First-principles data

According to transition-state theory on r2SCAN+rVV10 (no better than guessing on published processes), the initial uptake of tetrakis(ethylmethylamido)hafnium with no inhibitor on clean Mo(110) vs. amorphous SiO$_{2}$ with 4.1 OH/nm² (precursor supplied at 10 Pa) (remark: this method missed its lab check on sticking probabilities; first steps on ideal surfaces, not a film's selectivity; one patch of a glass that a learned potential made; the slab has a lower form; this approach missed its lab check on selectivity; uptake on Mo(110) may be too high; uptake on SiO2 may be too high) has a log10 of the uptake rate ratio of Mo(110) to SiO$_{2}$ at 150 °C of 0.0, a log10 of the uptake rate ratio of Mo(110) to SiO$_{2}$ at 250 °C of 0.0 and a log10 of the uptake rate ratio of Mo(110) to SiO$_{2}$ at 350 °C of 0.0.